{"formula": "anatase TiO2 with 6 Ti replaced by Zr in a supercell of 8 formula units", "case": "1 SQS cell, stress = 0", "xc": "LDA", "remark": "the same calculation in r2SCAN+rVV10 missed its lab check; these methods wrongly put other TiO2 phases below rutile", "energy relative to rutile [meV per formula unit]": -38.3}
{"formula": "adsorbed SiH2 on the Mo–Si-terminated t-MoSi2(110) surface (t = tetragonal)", "xc": "optB88-vdW//rev-vdW-DF2", "remark": "the same calculation in rev-vdW-DF2 missed its lab check", "formation energy relative to SiH4(g) and H2(g) [eV]": -0.92}
{"formula": "gas-phase ion-pair formation e⁻ + BMe3(NCMe) → BMe2(NCMe)⁺ + CH3⁻ + e⁻", "case": "NCMe: acetonitrile", "xc": "ωB97M-V//ωB97X-D3(BJ)", "remark": "not checked against measurements", "thermochemical threshold at 0 K [eV]": 8.29}
{"formula": "a 2-atom Ni cluster on bare MgO(100)", "case": "lowest form found, unreacted with the surface", "xc": "rev-vdW-DF2", "remark": "the same calculation in r2SCAN+rVV10 missed its lab check", "energy gain per atom on clustering of isolated adatoms (positive if clustering is favorable) [eV]": 0.57, "adatom detachment energy (one atom, final state an isolated adatom) [eV]": 1.14, "formation energy per metal atom (reference: bulk metal) [eV]": 2.50}
{"formula": "beta-trisilicon tetranitride", "sg": "P63/m", "case": "vanadium-on-silicon substitution, spin state with total moment 0 μB for defect charge +1 and 1 μB for defect charge 0", "xc": "DD-r²SCAN", "remark": "such values missed their lab check", "structural relaxation energy of the q = +1 state from the atomic positions of the q = 0 state [eV]": 0.74, "Huang–Rhys factor S for relaxation in charge state +1 from the geometry of charge state 0": 7.7, "effective mode energy in charge state +1, one-dimensional +1/0 configuration coordinate [meV]": 87, "structural relaxation energy of the q = 0 state from the atomic positions of the q = +1 state [eV]": 0.77, "Huang–Rhys factor S for relaxation in charge state 0 from the geometry of charge state +1": 8.0, "effective mode energy in charge state 0, one-dimensional +1/0 configuration coordinate [meV]": 87}
{"formula": "AlH2(N(CH3)2)/Al3Ti(110) (Al-terminated)", "xc": "RPBE//rev-vdW-DF2", "remark": "the same calculation in rev-vdW-DF2 missed its lab check on binding energies; some starts fell apart, so it may be short-lived", "harmonic-oscillator adsorption free energy at 10 Pa, 200 °C [eV]": -0.03, "harmonic-oscillator adsorption free energy at 10 Pa, 300 °C [eV]": 0.25, "harmonic-oscillator adsorption free energy at 10 Pa, 400 °C [eV]": 0.52}
{"formula": "electron-induced dipolar dissociation of gaseous SnBr4 into Br⁻ and SnBr3⁺", "xc": "PBE0-D3(BJ)//ωB97X-D3(BJ)", "remark": "not checked against measurements", "thermochemical threshold at 0 K [eV]": 7.91}
{"formula": "Ge–Ge bond scission by HF2⁻ in water for the germanium model cluster GeH(OH)2–GeH3", "case": "microsolvated by 3 extra waters, 1 mol/L etchant, associative route", "xc": "ωB97M-V/C-PCM//B3LYP-D4", "remark": "this method missed its lab check; the change with temperature is unreliable; ωB97M-V's barriers for Ge and SiGe are far above those from measured etch rates", "log10 of the pseudo-first-order Eyring rate constant per bond in s⁻¹ at 80 °C and 1 mol/L etchant": -5.4}
{"formula": "a-InGaZnO4 at a low density of 4.75 g/cm³", "case": "In atom (bonded to 5 O at 2.01 to 2.42 Å), defect-free, melt-quenched sample 5", "xc": "HSE06 on r²SCAN geometries", "remark": "such values missed their lab check, which had only other elements; a learned potential made the glass", "¹¹⁵In nuclear quadrupole coupling constant (C_Q) [MHz]": 302}
{"formula": "In in place of one Si atom 0.6 Å below the Co/Si-terminated CoSi(100) surface", "case": "In relaxes off the site", "xc": "r²SCAN+rVV10 on rescaled rev-vdW-DF2 geometries", "remark": "the same calculation in rev-vdW-DF2 missed its lab check on pure metals; the slab may have a lower magnetic state; the clean slab may be magnetic", "energy change on replacing one silicon atom with indium drawn from gaseous InH3 less 3/2 H2, the removed atom going to solid silicon [eV]": -0.82}
{"formula": "one Ni atom on free-standing graphene with a single C vacancy under 2% biaxial tensile strain", "xc": "r²SCAN+rVV10", "remark": "not checked against measurements; leaving the opening costs more", "permeation barrier across the sheet, referenced to the landing site [eV]": 1.55}
{"formula": "bare W(110)", "case": "reaction [C5H14NSi]* + AlMe3 → Me* + [C5H14NSi]AlMe2* (AlMe3 = trimethylaluminium) at a full inhibitor layer of (dimethylamino)trimethylsilane (bound by SiMe3(NMe2) → SiC5H14N* + ½ H2; 2.0 per nm²), 1.48 nm² cell, gas at 10 Pa", "xc": "transition-state theory on rev-vdW-DF2//r²SCAN+rVV10", "remark": "not checked against measurements; from a constrained structure, not a true saddle; with estimated vibrations", "log10(k/s⁻¹) from the adsorbed state at 250 °C": 8.8}